First-principles data

Formula, Space group, System, Theory, Cell volume per atom [Å3/atom]
Fe4N3, "I4/mmm, No. 139", NM calculation, PBEsol, 8